Computed values

Task: estimate the r2SCAN on r2SCAN+rVV10 geometries result for a slab model of the monoclinic ZrO₂ (1̄11) surface (P21/c, free-standing, 6 cation layers) (2 H₂O adsorbed per face, 2 La for Zr and 1 O vacancy per 44 Å² cell, dopants in the second cation layer) (remark: the same calculation in r2SCAN+rVV10 missed its lab check).
Answer: dopant segregation energy (mid-film reference, negative when segregation is favored) -0.195 eV per La

Task: estimate the PBEsol on r2SCAN+rVV10 geometries result for a free-standing (111) film of 6 cation layers cut from monoclinic (P21/c) HfO2 (bare, doped with 2 La for Hf and 1 O vacancy per 49 Å² cell, dopants in the outermost cation layer) (remark: the same calculation in r2SCAN+rVV10 missed its lab check).
Answer: dopant segregation energy (mid-film reference, negative when segregation is favored) -1.584 eV per La